Calculated properties

r2SCAN+U+rVV10 predicts that Li2MnCl4 [I4/mmm] has a largest local moment of 4.44 μB, a saturation magnetization of 0.00 T and an energy of the lowest non-ferromagnetic order relative to the ferromagnetic state of -30 meV per magnetic atom.
r2SCAN+U gives BaLaNiCoO6 [No. 148] a largest local moment of 2.36 μB, a saturation magnetization of 0.10 T and an energy of the lowest non-ferromagnetic order relative to the ferromagnetic state of -4 meV per magnetic atom.